Relaxed structures from a DFT study of these cases:
- an O vacancy with added Cl near the interface of monoclinic HfO2(001) on amorphous SiO2
- an O vacancy near the interface of monoclinic HfO2(001) on amorphous SiO2

They can include metastable forms and reference structures, such as a clean host or a free molecule. Learned potentials proposed many of the starting structures, and made any amorphous part.

A periodic cell (ClHf50O177Si39, charge -1), relaxed in HSE06:
267
Lattice="11.4649 0 0 0.1224 11.5557 0 0 0 26.6217" pbc="T T T"
O 0.514 4.094 0.017
O 10.474 1.843 0.063
O 2.865 8.662 0.063
O 7.927 8.865 0.098
O 3.438 11.336 0.068
O 1.191 6.734 0.21
O 6.107 4.172 0.269
O 2.755 2.312 0.477
O 9.618 5.287 0.525
O 0.569 9.306 0.493
O 7.437 0.269 0.599
O 5.456 7.037 0.719
Hf 5.666 11.428 0.66
Hf 3.548 6.799 0.899
Hf 9.976 9.03 0.959
Hf 0.756 2.248 1.189
Hf 7.708 4.51 1.214
Hf 9.101 0.814 1.386
Hf 4.69 3.21 1.359
Hf 2.387 10.115 1.533
Hf 0.109 5.6 1.57
O 1.171 0.332 1.743
O 3.585 4.93 1.719
Hf 6.803 8.014 1.669
O 8.27 2.704 1.763
O 5.824 9.751 1.855
O 10.604 7.369 1.978
O 5.441 1.465 2.32
O 7.72 6.184 2.436
O 10.1 10.708 2.367
O 0.882 3.788 2.508
O 3.261 8.367 2.537
O 10.791 1.764 2.695
O 8.595 8.686 2.713
O 6.267 4.041 2.786
O 1.638 6.285 2.817
O 3.83 10.981 2.756
O 3.519 2.878 3.189
O 10.325 5.156 3.22
O 1.23 9.764 3.245
O 8.133 0.588 3.274
O 5.861 7.604 3.466
Hf 0.189 0.023 3.623
Hf 7.118 2.322 3.662
Hf 2.598 4.645 3.673
Hf 9.48 6.994 3.703
Hf 4.808 9.372 3.727
Hf 3.944 1.077 4.004
Hf 10.83 3.377 4.125
Hf 1.749 7.954 4.115
Hf 8.638 10.322 4.092
Hf 6.295 5.708 4.156
O 1.906 0.818 4.372
O 8.822 3.107 4.429
O 4.299 5.412 4.45
O 6.625 10.061 4.422
O 11.203 7.613 4.534
O 5.835 1.344 4.996
O 10.522 10.599 5.018
O 1.286 3.676 5.063
O 8.196 5.963 5.084
O 3.623 8.287 5.135
O 11.125 1.507 5.289
O 6.573 3.808 5.345
O 4.349 10.756 5.316
O 2.055 6.119 5.383
O 8.941 8.409 5.384
O 3.562 2.076 5.857
O 10.47 4.38 5.926
O 1.34 8.998 5.901
O 8.256 11.268 5.932
O 5.942 6.602 6.027
Hf 1.563 1.769 6.252
Hf 8.45 4.089 6.316
Hf 10.836 8.65 6.342
Hf 6.248 10.973 6.28
Hf 3.911 6.378 6.357
Hf 9.876 0.474 6.672
Hf 5.279 2.779 6.69
Hf 0.741 5.111 6.745
Hf 3.081 9.694 6.733
Hf 7.683 7.359 6.795
O 8.833 2.222 6.989
O 2.097 11.478 7.003
O 4.33 4.556 7.116
O 6.667 9.122 7.051
O 11.256 6.881 7.168
O 6.169 1.074 7.615
O 10.838 10.317 7.63
O 1.613 3.378 7.678
O 8.539 5.663 7.732
O 3.974 7.981 7.736
O 0.065 1.326 7.887
O 4.765 10.542 7.898
O 6.948 3.661 7.961
O 2.431 5.935 8.005
O 9.341 8.208 8.117
O 8.857 0.184 8.523
O 4.233 2.453 8.495
O 11.17 4.785 8.529
O 2.007 9.352 8.496
O 6.62 7.045 8.658
Hf 7.844 1.945 8.867
Hf 5.631 8.821 8.915
Hf 1.06 11.155 8.854
Hf 3.265 4.219 8.963
Hf 10.226 6.515 9.098
Hf 4.706 0.635 9.276
Hf 0.125 2.955 9.308
Hf 9.346 9.953 9.317
Hf 7.005 5.211 9.427
Hf 2.497 7.571 9.42
O 9.565 2.752 9.541
O 2.695 0.282 9.603
O 7.377 9.592 9.604
O 0.518 7.232 9.801
O 4.997 4.891 9.862
O 6.594 0.893 10.203
O 11.241 10.123 10.215
O 1.97 3.194 10.299
O 8.812 5.52 10.357
O 4.431 7.74 10.371
O 0.433 0.988 10.488
O 7.293 3.316 10.541
O 5.121 10.24 10.476
O 2.722 5.639 10.648
O 4.311 1.643 11.034
O 11.193 4.147 11.032
O 9.808 7.724 11.008
O 2.146 8.789 11.097
O 8.941 10.881 11.147
Hf 2.316 1.164 11.477
Hf 9.2 3.621 11.474
Hf 7.003 10.399 11.544
O 6.594 6.03 11.562
Hf 0.205 8.422 11.619
Hf 4.575 5.865 11.667
Hf 10.569 0.048 11.893
Hf 6.125 2.182 11.88
Hf 3.93 9.422 11.945
O 9.881 1.926 12.046
Hf 1.42 4.491 12.048
O 7.4 8.606 12.17
Hf 8.324 6.912 12.273
O 3.048 11.093 12.276
O 4.939 3.87 12.585
O 6.644 0.488 12.79
O 2.501 2.814 12.767
O 1.107 6.886 12.79
O 11.011 9.803 12.792
O 3.837 7.568 12.917
O 9.486 5.071 13.019
O 0.733 0.559 13.125
O 7.694 2.965 13.112
O 5.456 10.195 13.126
O 3.032 5.332 13.254
O 4.714 1.593 13.601
Si 3.904 3.023 13.559
Si 2.53 6.834 13.601
O 0.344 4.152 13.681
Si 5.448 0.074 14.055
Cl 9.125 0.467 14.225
Si 10.306 4.241 14.225
O 1.799 9.69 14.237
Si 8.703 2.515 14.331
O 8.467 7.105 14.277
Si 1.124 11.207 14.429
O 3.623 3.446 15.054
O 2.423 7.334 15.136
O 4.47 11.006 15.127
O 6.45 0.559 15.278
O 2.022 0.449 15.413
O 11.326 10.942 15.412
Si 1.871 8.785 15.606
O 9.346 9.113 15.706
O 7.996 2.547 15.815
O 10.394 4.746 15.76
Si 8.582 7.678 15.76
Si 3.307 11.162 16.172
O 0.41 8.592 16.258
Si 10.714 9.733 16.271
Si 6.749 1.665 16.386
O 7.121 7.841 16.436
Si 4.219 3.6 16.526
O 2.787 9.666 16.607
O 5.571 2.745 16.665
O 4.408 5.189 16.704
O 9.368 6.772 16.877
Si 10.41 5.575 17.128
O 0.428 6.146 17.446
O 3.571 0.421 17.51
O 4.793 7.705 17.529
O 3.128 3.057 17.586
Si 6.289 8.321 17.716
O 10.432 10.279 17.749
O 7.049 0.916 17.796
O 6.396 9.922 17.783
Si 4.28 6.221 17.927
Si 2.994 1.657 18.373
O 10.064 4.672 18.457
O 2.796 6.289 18.516
O 1.447 1.408 18.743
Si 6.96 11.137 18.688
Si 1.233 6.399 18.819
O 5.266 5.623 19.061
O 6.795 7.743 19.167
Si 9.999 10.678 19.234
O 0.939 7.85 19.441
O 8.393 10.77 19.36
O 10.568 0.522 19.625
O 3.912 1.752 19.694
O 5.839 11.325 19.839
Si 10.829 4.419 19.882
O 0.718 5.308 19.897
Si 0.383 1.432 19.96
Si 6.29 6.446 19.988
O 11.263 2.905 20.142
O 10.596 9.566 20.249
O 7.538 5.512 20.353
Si 0.603 8.954 20.537
O 1.774 10.089 20.478
Si 4.771 0.783 20.652
O 9.889 4.815 21.138
O 1.162 0.942 21.309
O 5.472 6.79 21.363
O 5.827 1.705 21.453
Si 8.381 5.01 21.631
Si 2.195 11.181 21.616
O 3.784 11.529 21.551
O 5.214 4.19 21.917
O 0.579 8.392 22.061
O 7.728 3.595 22.153
Si 6.224 2.991 22.324
Si 5.026 5.701 22.476
O 8.316 6.184 22.764
O 3.535 5.837 23.029
O 1.752 10.52 23.048
Si 0.749 9.269 23.408
O 5.973 5.848 23.782
O 6.009 2.47 23.85
O 10.784 9.791 23.926
Si 7.359 6.604 24.015
O 10.135 0.686 24.293
O 1.666 4.754 24.321
O 7.084 8.165 24.268
O 11.255 2.977 24.382
Si 3.196 5.207 24.494
O 8.285 10.394 24.46
O 3.493 1.433 24.556
O 1.308 8.339 24.596
O 10.642 5.471 24.744
Si 9.812 10.751 24.768
Si 4.764 2.442 24.856
O 4.089 3.897 24.855
Si 0.309 4.367 25.034
Si 11.085 1.607 25.174
Si 7.265 9.43 25.283
O 8.081 6.019 25.352
O 1.111 1.064 25.651
O 3.456 6.24 25.651
O 5.94 10.227 25.685
Si 9.643 6.198 25.779
Si 2.744 1.1 25.956
O 10.109 7.701 25.998
Si 1.367 8.211 26.193
O 5.175 1.849 26.327
O 9.968 10.76 26.383

A periodic cell (Hf50O178Si39), relaxed in r2SCAN:
267
Lattice="11.4649 0 0 0.1224 11.5557 0 0 0 26.6217" pbc="T T T"
O 0.526 4.077 0.03
O 10.474 1.832 0.073
O 2.875 8.644 0.065
O 7.932 8.863 0.12
O 3.438 11.314 0.08
O 1.184 6.718 0.207
O 6.096 4.165 0.279
O 2.755 2.29 0.493
O 0.578 9.294 0.494
O 7.441 0.265 0.595
O 9.643 5.275 0.554
O 5.471 7.017 0.725
Hf 5.665 11.416 0.664
Hf 3.56 6.784 0.902
Hf 9.983 9.02 0.964
Hf 0.757 2.234 1.201
Hf 7.712 4.509 1.208
Hf 9.104 0.802 1.381
Hf 4.684 3.194 1.365
Hf 2.388 10.094 1.532
Hf 0.119 5.582 1.575
O 3.578 4.915 1.732
Hf 6.812 8.005 1.676
O 1.168 0.313 1.756
O 8.279 2.706 1.781
O 5.828 9.739 1.871
O 10.617 7.359 1.993
O 5.445 1.454 2.341
O 7.728 6.172 2.448
O 10.105 10.7 2.376
O 0.89 3.772 2.527
O 3.267 8.352 2.545
O 10.79 1.753 2.723
O 8.599 8.677 2.728
O 6.268 4.036 2.802
O 1.635 6.274 2.839
O 3.826 10.971 2.768
O 3.515 2.864 3.212
O 10.318 5.132 3.239
O 8.119 0.574 3.264
O 1.224 9.742 3.257
O 5.865 7.591 3.484
Hf 0.192 0.008 3.636
Hf 7.119 2.31 3.665
Hf 2.594 4.631 3.688
Hf 9.482 6.98 3.706
Hf 4.81 9.362 3.734
Hf 3.945 1.063 4.008
Hf 10.837 3.364 4.14
Hf 1.749 7.941 4.117
Hf 8.644 10.321 4.087
Hf 6.3 5.699 4.157
O 1.907 0.8 4.395
O 6.629 10.052 4.439
O 8.831 3.044 4.493
O 4.299 5.401 4.463
O 11.202 7.584 4.559
O 5.835 1.332 5.011
O 10.522 10.577 5.031
O 1.286 3.651 5.091
O 8.2 5.947 5.102
O 3.62 8.266 5.144
O 11.127 1.494 5.334
O 4.344 10.746 5.33
O 6.577 3.795 5.37
O 2.038 6.088 5.417
O 8.933 8.405 5.394
O 3.562 2.058 5.886
O 10.473 4.389 5.949
O 1.333 8.984 5.914
O 8.252 11.329 5.917
O 5.939 6.596 6.043
Hf 1.567 1.749 6.281
Hf 8.456 4.078 6.334
Hf 10.831 8.626 6.348
Hf 6.247 10.981 6.283
Hf 3.906 6.359 6.361
Hf 9.873 0.462 6.688
Hf 5.284 2.762 6.694
Hf 3.075 9.681 6.728
Hf 0.744 5.062 6.777
Hf 7.678 7.355 6.787
O 2.085 11.46 7.033
O 4.336 4.543 7.135
O 6.679 9.131 7.062
O 8.956 2.286 7.152
O 11.262 6.841 7.207
O 6.181 1.076 7.638
O 10.831 10.312 7.633
O 1.613 3.355 7.71
O 3.977 7.967 7.744
O 8.543 5.658 7.76
O 4.749 10.544 7.911
O 0.058 1.301 7.967
O 6.959 3.649 7.985
O 2.426 5.914 8.031
O 9.34 8.194 8.096
O 8.795 0.151 8.498
O 4.233 2.448 8.517
O 1.989 9.322 8.491
O 11.106 4.689 8.635
O 6.625 7.045 8.672
Hf 7.855 1.931 8.925
Hf 5.638 8.827 8.915
Hf 1.047 11.122 8.894
Hf 3.267 4.204 8.975
Hf 10.218 6.503 9.073
Hf 4.675 0.631 9.285
Hf 9.337 9.937 9.294
Hf 0.112 2.865 9.399
Hf 6.994 5.201 9.412
Hf 2.527 7.563 9.399
O 2.655 0.292 9.64
O 7.376 9.553 9.633
O 0.542 7.139 9.804
O 5.007 4.918 9.872
O 9.575 2.466 9.961
O 6.577 0.888 10.216
O 11.235 10.037 10.204
O 1.962 3.168 10.307
O 8.852 5.412 10.379
O 4.442 7.734 10.378
O 7.263 3.358 10.546
O 5.118 10.255 10.476
O 0.363 0.942 10.597
O 2.74 5.622 10.675
O 9.781 7.69 10.943
O 2.146 8.821 11.048
O 4.287 1.638 11.057
O 8.937 10.92 11.075
O 11.206 3.895 11.28
Hf 2.264 1.177 11.531
Hf 9.164 3.776 11.544
Hf 0.224 8.346 11.539
Hf 7.001 10.447 11.545
O 6.639 6.084 11.601
Hf 4.611 5.913 11.685
Hf 6.098 2.179 11.86
Hf 3.913 9.45 11.929
Hf 10.66 11.401 12.018
Hf 1.512 4.54 12.062
Hf 8.326 7.003 12.335
O 7.472 8.714 12.256
O 3.027 11.111 12.299
O 4.98 3.894 12.58
O 1.189 6.967 12.728
O 6.641 0.505 12.811
O 2.517 2.861 12.818
O 10.949 9.657 12.791
O 3.866 7.636 12.942
O 7.866 2.844 12.953
O 9.565 5.247 13.022
O 5.429 10.194 13.124
O 0.716 0.621 13.15
O 9.315 0.685 13.331
O 3.122 5.398 13.266
O 4.766 1.638 13.624
Si 3.949 3.066 13.586
Si 2.559 6.888 13.619
O 0.588 4.703 13.81
O 10.148 2.976 13.921
Si 8.831 2.022 14.037
Si 5.393 0.049 14.053
Si 10.523 4.538 14.195
O 8.443 7.144 14.326
O 1.701 9.838 14.29
Si 1.022 11.342 14.521
O 4.271 11.125 15.033
O 3.709 3.5 15.084
O 2.351 7.423 15.129
O 11.053 11.091 15.245
O 6.438 0.285 15.296
O 8.247 2.041 15.546
O 1.846 0.511 15.622
Si 1.786 8.871 15.61
O 9.192 9.214 15.746
O 10.278 4.826 15.755
Si 8.518 7.734 15.81
O 0.293 8.745 16.21
Si 10.579 9.879 16.205
Si 3.233 11.207 16.217
Si 6.892 1.466 16.272
O 5.839 2.709 16.422
Si 4.473 3.581 16.495
O 7.042 7.801 16.458
O 2.745 9.691 16.631
O 4.702 5.165 16.711
O 9.35 6.871 16.925
Si 10.376 5.652 17.143
O 0.399 6.233 17.418
O 3.635 0.411 17.539
O 3.437 3.045 17.608
O 4.768 7.7 17.611
O 10.409 10.489 17.672
O 7.139 0.862 17.756
Si 6.273 8.307 17.773
O 6.449 9.902 17.824
Si 4.343 6.165 17.931
O 2.802 6.107 18.347
Si 3.124 1.681 18.409
O 10.061 4.72 18.458
O 1.552 1.533 18.746
Si 7.037 11.119 18.714
Si 1.286 6.401 18.762
O 5.249 5.612 19.152
O 6.81 7.723 19.21
Si 10.077 10.723 19.218
O 1.182 7.871 19.412
O 8.47 10.788 19.411
O 10.693 0.523 19.675
O 4.002 1.741 19.753
Si 10.845 4.457 19.881
O 0.726 5.357 19.864
O 5.916 11.325 19.859
Si 0.481 1.49 19.969
Si 6.305 6.432 20.047
O 11.294 2.942 20.13
O 10.712 9.518 20.097
O 7.559 5.496 20.397
Si 0.724 8.971 20.481
O 1.85 10.152 20.47
Si 4.859 0.766 20.707
O 9.925 4.843 21.157
O 1.281 1.014 21.316
O 5.515 6.785 21.436
O 5.926 1.676 21.507
Si 2.264 11.219 21.638
O 3.868 11.521 21.61
Si 8.418 5.011 21.674
O 5.259 4.163 21.938
O 0.638 8.425 22.016
O 7.787 3.59 22.21
Si 6.283 2.98 22.369
Si 5.053 5.667 22.515
O 8.335 6.175 22.821
O 3.551 5.8 23.04
O 1.772 10.548 23.055
Si 0.776 9.278 23.387
O 5.982 5.79 23.841
O 6.041 2.471 23.898
O 10.797 9.778 23.907
Si 7.357 6.57 24.065
O 10.132 0.671 24.296
O 1.665 4.75 24.33
O 7.069 8.132 24.308
O 11.259 2.962 24.389
Si 3.199 5.185 24.508
O 8.292 10.364 24.466
O 3.508 1.411 24.567
O 1.321 8.335 24.582
O 10.636 5.455 24.757
Si 9.823 10.727 24.764
Si 4.775 2.425 24.878
O 4.082 3.874 24.893
Si 0.31 4.353 25.043
Si 11.085 1.589 25.177
Si 7.267 9.412 25.296
O 8.073 5.992 25.418
O 1.11 1.037 25.657
O 3.464 6.232 25.657
O 5.94 10.216 25.698
Si 9.649 6.185 25.802
Si 2.741 1.078 25.96
O 10.107 7.697 26.003
Si 1.375 8.197 26.182
O 5.183 1.83 26.352
O 9.98 10.744 26.385
